Computed values

Formula; Space group; System; Method; Highest power factor normalised by the relaxation time at 300 K [×10¹⁰ W/(m K² s)]; Highest power factor normalised by the relaxation time at 600 K [×10¹⁰ W/(m K² s)]; Highest power factor normalised by the relaxation time at 900 K [×10¹⁰ W/(m K² s)]
B1 K2 Li1 O3; C2; conduction electrons; HSE06 + SOC; 3.1; 8.5; 15
Cr1 N3 Sr2; P-1; mobile holes (h⁺); HSE06 + SOC; 15; 16; 14